Simulation summary

cubic Li2MnIn (Fm-3m, no. 225) / r2SCAN / density 4.58 g/cm3 / energy relative to competing phases 115 meV/atom / cohesive energy 2.35 eV/atom / total density of states (TDOS) at EF 0.21 per eV per atom
orthorhombic NaGaH4 (sodium gallium hydride) (C222_1, no. 20) / r2SCAN / density 2.06 g/cm3 / energy relative to competing phases 10 meV/atom / cohesive energy 2.36 eV/atom
orthorhombic TiIrGe (Pnma, no. 62), NM calculation / r2SCAN / density 11.37 g/cm3 / cohesive energy 6.01 eV/atom / total density of states (TDOS) at EF 0.773 per eV per atom
orthorhombic Li6Mg3Si2 (Pmm2, no. 25) / HSE06 / density 1.42 g/cm3 / energy relative to competing phases 69 meV/atom
monoclinic Rb2HgNiCl6 (C2/m, no. 12) / r2SCAN+rVV10 / density 4.24 g/cm3 / energy relative to competing phases 39 meV/atom / cohesive energy 3.04 eV/atom
rhombohedral Sc3CNCl2 (R3m, no. 160) / r2SCAN+rVV10 / density 3.45 g/cm3 / energy relative to competing phases 55 meV/atom / cohesive energy 5.90 eV/atom
tetragonal BaMn2S2 (I4/mmm, no. 139) / PBE / density 5.54 g/cm3 / energy relative to competing phases 242 meV/atom / cohesive energy 4.06 eV/atom / total density of states (TDOS) at EF 0.41 per eV per atom
tetragonal NaZnSb (sodium zinc antimonide) (P4/nmm, no. 129) / r2SCAN+rVV10 / density 4.89 g/cm3 / energy relative to competing phases 11 meV/atom / cohesive energy 2.26 eV/atom
cubic MgHg3Se4 (P-43m, no. 215) / r2SCAN+rVV10 / density 6.93 g/cm3 / energy relative to competing phases 37 meV/atom / cohesive energy 2.38 eV/atom
Tl9LaTe6 (I4/m) / r2SCAN+rVV10 / density 8.61 g/cm3 / energy relative to competing phases -26 meV/atom / cohesive energy 3.12 eV/atom
hexagonal Er5Si3 (P6_3/mcm, no. 193) / r2SCAN / density 8.12 g/cm3 / total density of states (TDOS) at EF 0.48 per eV per atom [experimental value: density 8.267 g/cm³ (X-ray)]
Rb3Au2Cl (P-3m1) / r2SCAN / density 5.71 g/cm3 / energy relative to competing phases 43 meV/atom / cohesive energy 2.65 eV/atom
orthorhombic CsKCu4S4 (Cmmm, no. 65) / r2SCAN / density 4.48 g/cm3 / cohesive energy 3.58 eV/atom / total density of states (TDOS) at EF 0.59 per eV per atom
Rb2La2ZnTe5 (P21/m) / r2SCAN+rVV10 / density 4.81 g/cm3 / energy relative to competing phases 42 meV/atom / cohesive energy 3.89 eV/atom
BaSi3P4S (I212121) / r2SCAN+rVV10 / density 3.27 g/cm3 / energy relative to competing phases 148 meV/atom / cohesive energy 4.33 eV/atom
rhombohedral Ni7Be6P2 (R-3m, no. 166) / r2SCAN / density 6.15 g/cm3 / cohesive energy 4.52 eV/atom / total density of states (TDOS) at EF 0.52 per eV per atom
Th3C (P-3m1) / r2SCAN / density 11.27 g/cm3 / cohesive energy 6.55 eV/atom / total density of states (TDOS) at EF 1.03 per eV per atom
tetragonal NaLaS2 (sodium lanthanum sulfide) (I4_1/amd, no. 141) / r2SCAN / density 3.67 g/cm3 / energy relative to competing phases -59 meV/atom / cohesive energy 4.86 eV/atom
orthorhombic InTeCl (indium telluride chloride) (Pnnm, no. 58) / r2SCAN+rVV10 / density 4.82 g/cm3 / energy relative to competing phases 1 meV/atom / cohesive energy 3.01 eV/atom
tetragonal LiBi (P4/mmm, no. 123), NM calculation / r2SCAN / density 7.50 g/cm3 / cohesive energy 2.33 eV/atom / total density of states (TDOS) at EF 0.31 per eV per atom [experimental value: LiBi (tetragonal, P4/mmm): density 7.43 g/cm³ (X-ray)]
tetragonal AlN (aluminum nitride) (P4_2/mnm, no. 136) / r2SCAN / density 3.14 g/cm3 / energy relative to competing phases 32 meV/atom / cohesive energy 5.79 eV/atom [experimental value: AlN (P63mc): cohesive energy 1113 kJ/mol, or 5.768 eV per atom (heats of formation); AlN (point group 6mm, P63mc): density 3.26 g/cm³]
Sb2O3 (C2), no spin / r2SCAN+rVV10 / density 4.52 g/cm3 / cohesive energy 4.17 eV/atom [experimental value: Sb2O3 (phase not stated): density 5.5 g/cm³, cohesive energy 4.14 eV per atom (heats of formation)]
TiFe5Si4 (C2/m) / r2SCAN / density 6.90 g/cm3 / cohesive energy 5.05 eV/atom
hexagonal Y2MnCo3 (P6_3/mmc, no. 194) / r2SCAN / density 6.90 g/cm3 / cohesive energy 4.35 eV/atom / total density of states (TDOS) at EF 0.71 per eV per atom